Task: estimate the hybrid DFT (HSE06) result for boron at a substitutional site next to lithium in an interstitial position in germanium (energetically preferred configuration in each charge state).
Answer: minimum principal component of the elastic dipole tensor for q = 0 (positive = expansive) -7.9 eV, intermediate eigenvalue of the elastic dipole tensor in charge state 0 (positive for lattice expansion) -6.4 eV and largest eigenvalue of the defect force-dipole tensor at charge 0 (positive when the defect expands the lattice) -6.4 eV

Q: What does DFT (r2SCAN) give for bismuth incorporated on the silicon sublattice in disilicon dinitride oxide (Cmc21) (energetically preferred configuration in each charge state) (remark: not checked against measurements)?
A: The lowest of the three principal elastic dipole components, charge +1, Fermi level pinned to the VBM (positive = lattice dilation) is 4.9 eV, the elastic dipole tensor, middle principal component, q = +1, EF at VBM, positive if the defect expands the lattice is 7.5 eV and the largest principal value of the elastic dipole tensor in charge state +1 with the Fermi level at the VBM (positive for lattice expansion) is 10.9 eV.

Q: What does DFT (r2SCAN) give for platinum incorporated on the gallium sublattice in gallium arsenide (energetically preferred configuration in each charge state) (remark: the spin is unsure)?
A: The lowest of the three principal elastic dipole components, charge +1, Fermi level pinned to the VBM (positive = lattice dilation) is -3.2 eV, the elastic dipole tensor, middle principal component, q = +1, EF at VBM, positive if the defect expands the lattice is -3.2 eV and the largest principal value of the elastic dipole tensor in charge state +1 with the Fermi level at the VBM (positive for lattice expansion) is 6.1 eV.

Q: What does hybrid DFT (HSE06) give for indium at a substitutional site next to platinum at a substitutional site in silicon (energetically preferred configuration in each charge state)?
A: The minimum principal component of the elastic dipole tensor for q = 0 (positive = expansive) is 2.0 eV, the intermediate eigenvalue of the elastic dipole tensor in charge state 0 (positive for lattice expansion) is 4.2 eV and the largest eigenvalue of the defect force-dipole tensor at charge 0 (positive when the defect expands the lattice) is 12.6 eV.

Task: estimate the DFT (r2SCAN) result for beryllium incorporated on the boron sublattice next to a missing boron atom in cubic boron arsenide (F-43m) (energetically preferred configuration in each charge state) (remark: the spin is unsure; not checked against measurements).
Answer: lowest of the three principal elastic dipole components, charge -1, Fermi level pinned to the VBM (positive = lattice dilation) -10.5 eV, elastic dipole tensor, middle principal component, q = -1, EF at VBM, positive if the defect expands the lattice 4.1 eV and largest principal value of the elastic dipole tensor in charge state -1 with the Fermi level at the VBM (positive for lattice expansion) 13.8 eV

Task: estimate the DFT (r2SCAN) result for Ca on Al's site next to S on N's site in wurtzite AlN (P63mc) (in its lowest form at each charge) (remark: not checked against measurements).
Answer: minimum principal component of the elastic dipole tensor for q = 0 (positive = expansive) 24.5 eV, intermediate eigenvalue of the elastic dipole tensor in charge state 0 (positive for lattice expansion) 35.8 eV and largest eigenvalue of the defect force-dipole tensor at charge 0 (positive when the defect expands the lattice) 35.8 eV

Task: estimate the DFT (r2SCAN) result for silicon incorporated on the yttrium sublattice next to zirconium incorporated on the yttrium sublattice in cubic yttrium oxide (energetically preferred configuration in each charge state) (remark: not checked against measurements).
Answer: minimum principal component of the elastic dipole tensor for q = 0 (positive = expansive) -16.5 eV, intermediate eigenvalue of the elastic dipole tensor in charge state 0 (positive for lattice expansion) -11.0 eV and largest eigenvalue of the defect force-dipole tensor at charge 0 (positive when the defect expands the lattice) 1.4 eV

Task: estimate the DD-r2SCAN result for niobium incorporated on the zirconium sublattice next to hydrogen in an interstitial position in monoclinic zirconia (P21/c) (energetically preferred configuration in each charge state) (remark: the supercell may bias an open shell's anisotropy; not checked against measurements).
Answer: lowest of the three principal elastic dipole components, charge +1, Fermi level pinned to the VBM (positive = lattice dilation) -5.7 eV, elastic dipole tensor, middle principal component, q = +1, EF at VBM, positive if the defect expands the lattice -3.4 eV and largest principal value of the elastic dipole tensor in charge state +1 with the Fermi level at the VBM (positive for lattice expansion) 1.7 eV

Task: estimate the DFT-PBEsol result for interstitial C in HfSiO4 (I41/amd) (in the lowest form on its migration path) (remark: a rival form or path lies close; not checked against measurements).
Answer: lowest of the three principal elastic dipole components, charge +4, Fermi level pinned to the VBM (positive = lattice dilation) 8.4 eV, elastic dipole tensor, middle principal component, q = +4, EF at VBM, positive if the defect expands the lattice 12.0 eV and largest principal value of the elastic dipole tensor in charge state +4 with the Fermi level at the VBM (positive for lattice expansion) 20.9 eV

Task: estimate the DFT (r2SCAN) result for yttrium incorporated on the hafnium sublattice next to a missing oxygen atom in monoclinic hafnium oxide (energetically preferred configuration in each charge state) (remark: not checked against measurements).
Answer: lowest of the three principal elastic dipole components, charge -1, Fermi level pinned to the VBM (positive = lattice dilation) 2.4 eV, elastic dipole tensor, middle principal component, q = -1, EF at VBM, positive if the defect expands the lattice 5.6 eV and largest principal value of the elastic dipole tensor in charge state -1 with the Fermi level at the VBM (positive for lattice expansion) 11.2 eV

Task: estimate the hybrid DFT (HSE06) result for Al on Si's site next to F on C's site in 4H-SiC (P63mc) (in its lowest form at each charge) (remark: not checked against measurements).
Answer: minimum principal component of the elastic dipole tensor for q = 0 (positive = expansive) -2.3 eV, intermediate eigenvalue of the elastic dipole tensor in charge state 0 (positive for lattice expansion) 9.1 eV and largest eigenvalue of the defect force-dipole tensor at charge 0 (positive when the defect expands the lattice) 23.4 eV

Task: estimate the DFT (r2SCAN) result for F on O's site next to Sc on Hf's site in HfZrO4 (Pc) (an ordered alloy, in its lowest form at each charge) (remark: not checked against measurements).
Answer: minimum principal component of the elastic dipole tensor for q = 0 (positive = expansive) -1.9 eV, intermediate eigenvalue of the elastic dipole tensor in charge state 0 (positive for lattice expansion) 1.0 eV and largest eigenvalue of the defect force-dipole tensor at charge 0 (positive when the defect expands the lattice) 2.4 eV

Task: estimate the hybrid DFT (HSE06) result for fluorine incorporated on the oxygen sublattice next to nitrogen incorporated on the oxygen sublattice in rhombohedral perovskite lanthanum aluminate (energetically preferred configuration in each charge state) (remark: rough, as the host's stress is far from linear; the supercell may bias an open shell's anisotropy; not checked against measurements).
Answer: lowest of the three principal elastic dipole components, charge +1, Fermi level pinned to the VBM (positive = lattice dilation) 1.5 eV, elastic dipole tensor, middle principal component, q = +1, EF at VBM, positive if the defect expands the lattice 5.6 eV and largest principal value of the elastic dipole tensor in charge state +1 with the Fermi level at the VBM (positive for lattice expansion) 6.5 eV

Task: estimate the hybrid DFT (HSE06) result for Al on Si's site next to Mg on Si's site in β-Si3N4 (P63/m) (in its lowest form at each charge) (remark: not checked against measurements).
Answer: lowest of the three principal elastic dipole components, charge -1, Fermi level pinned to the VBM (positive = lattice dilation) 9.0 eV, elastic dipole tensor, middle principal component, q = -1, EF at VBM, positive if the defect expands the lattice 17.0 eV and largest principal value of the elastic dipole tensor in charge state -1 with the Fermi level at the VBM (positive for lattice expansion) 26.1 eV

Task: estimate the DFT-PBEsol result for indium incorporated on the beryllium sublattice next to a missing beryllium atom in wurtzite beryllium oxide (P63mc) (at the lowest point of the migration energy curve) (remark: a rival form or path lies close; not checked against measurements).
Answer: lowest of the three principal elastic dipole components, charge -1, Fermi level pinned to the VBM (positive = lattice dilation) 11.2 eV, elastic dipole tensor, middle principal component, q = -1, EF at VBM, positive if the defect expands the lattice 20.3 eV and largest principal value of the elastic dipole tensor in charge state -1 with the Fermi level at the VBM (positive for lattice expansion) 31.1 eV

Task: estimate the hybrid DFT (HSE06) result for osmium incorporated on the zinc sublattice in zinc oxide (energetically preferred configuration in each charge state) (remark: not checked against measurements).
Answer: lowest of the three principal elastic dipole components, charge +2, Fermi level pinned to the VBM (positive = lattice dilation) 7.3 eV, elastic dipole tensor, middle principal component, q = +2, EF at VBM, positive if the defect expands the lattice 12.1 eV and largest principal value of the elastic dipole tensor in charge state +2 with the Fermi level at the VBM (positive for lattice expansion) 12.1 eV

Task: estimate the DFT (r2SCAN) result for N on O's site next to Zn on Al's site in alpha-Al2O3 (R-3c) (in its lowest form at each charge) (remark: the supercell may bias an open shell's anisotropy; not checked against measurements).
Answer: lowest of the three principal elastic dipole components, charge -1, Fermi level pinned to the VBM (positive = lattice dilation) 4.4 eV, elastic dipole tensor, middle principal component, q = -1, EF at VBM, positive if the defect expands the lattice 15.6 eV and largest principal value of the elastic dipole tensor in charge state -1 with the Fermi level at the VBM (positive for lattice expansion) 16.4 eV

Task: estimate the DD-r2SCAN result for N on O's site next to N on O's site in α-quartz GeO2 (P3121) (in its lowest form at each charge) (remark: the pair may not be bound; not checked against measurements).
Answer: lowest of the three principal elastic dipole components, charge -2, Fermi level pinned to the VBM (positive = lattice dilation) -1.4 eV, elastic dipole tensor, middle principal component, q = -2, EF at VBM, positive if the defect expands the lattice 1.0 eV and largest principal value of the elastic dipole tensor in charge state -2 with the Fermi level at the VBM (positive for lattice expansion) 2.3 eV

Task: estimate the DD-r2SCAN result for niobium incorporated on the gallium sublattice in CuAu-type InGaAs2 (ordered alloy, ground-state structure in each charge state) (remark: not checked against measurements).
Answer: lowest of the three principal elastic dipole components, charge +1, Fermi level pinned to the VBM (positive = lattice dilation) 0.7 eV, elastic dipole tensor, middle principal component, q = +1, EF at VBM, positive if the defect expands the lattice 4.9 eV and largest principal value of the elastic dipole tensor in charge state +1 with the Fermi level at the VBM (positive for lattice expansion) 4.9 eV

Q: What does DD-r2SCAN give for Ca on Ga's site next to a vacancy of N in wurtzite GaN (P63mc) (in its lowest form at each charge) (remark: not checked against measurements)?
A: The lowest of the three principal elastic dipole components, charge +2, Fermi level pinned to the VBM (positive = lattice dilation) is 12.0 eV, the elastic dipole tensor, middle principal component, q = +2, EF at VBM, positive if the defect expands the lattice is 21.8 eV and the largest principal value of the elastic dipole tensor in charge state +2 with the Fermi level at the VBM (positive for lattice expansion) is 22.5 eV.

Q: What does HSEsol give for chlorine incorporated on the oxygen sublattice next to a missing oxygen atom in cuprite (cuprous oxide) (energetically preferred configuration in each charge state) (remark: not checked against measurements)?
A: The lowest of the three principal elastic dipole components, charge +1, Fermi level pinned to the VBM (positive = lattice dilation) is 0.4 eV, the elastic dipole tensor, middle principal component, q = +1, EF at VBM, positive if the defect expands the lattice is 0.5 eV and the largest principal value of the elastic dipole tensor in charge state +1 with the Fermi level at the VBM (positive for lattice expansion) is 1.3 eV.

Task: estimate the DFT (r2SCAN) result for magnesium incorporated on the indium sublattice next to nitrogen incorporated on the oxygen sublattice in bixbyite indium oxide (energetically preferred configuration in each charge state) (remark: the supercell may bias an open shell's anisotropy; not checked against measurements).
Answer: lowest of the three principal elastic dipole components, charge +1, Fermi level pinned to the VBM (positive = lattice dilation) -4.6 eV, elastic dipole tensor, middle principal component, q = +1, EF at VBM, positive if the defect expands the lattice 1.0 eV and largest principal value of the elastic dipole tensor in charge state +1 with the Fermi level at the VBM (positive for lattice expansion) 2.5 eV

Task: estimate the hybrid DFT (HSE06) result for silver incorporated on the zinc sublattice next to aluminum incorporated on the zinc sublattice in zinc-blende ZnS (energetically preferred configuration in each charge state) (remark: not checked against measurements).
Answer: minimum principal component of the elastic dipole tensor for q = 0 (positive = expansive) 3.2 eV, intermediate eigenvalue of the elastic dipole tensor in charge state 0 (positive for lattice expansion) 3.4 eV and largest eigenvalue of the defect force-dipole tensor at charge 0 (positive when the defect expands the lattice) 3.6 eV

Task: estimate the DFT (r2SCAN) result for interstitial Al in BN (F-43m) (in the lowest form on its migration path) (remark: not checked against measurements).
Answer: lowest of the three principal elastic dipole components, charge +3, Fermi level pinned to the VBM (positive = lattice dilation) 36.3 eV, elastic dipole tensor, middle principal component, q = +3, EF at VBM, positive if the defect expands the lattice 41.7 eV and largest principal value of the elastic dipole tensor in charge state +3 with the Fermi level at the VBM (positive for lattice expansion) 41.7 eV